First-principles data

a free-standing (011) film of 8 cation layers cut from polar orthorhombic (Pca21) Hf0.5Zr0.5O2 (polar axis c, Hf and Zr in alternate planes, with 1 × (O replaced by N on the positive face and O replaced by F on the negative face) per 37 Å² cell) was studied in r2SCAN+rVV10 (remark: not checked against measurements), where its polar displacement at the film center normalized to the bulk value (along the bulk polar direction) equals 101 %, its magnitude of the in-plane cation–anion polar displacement at the film center equals 0.207 Å and its cation off-centering with respect to the anion sublattice in the middle of the film, toward the positive face equals 0.208 Å.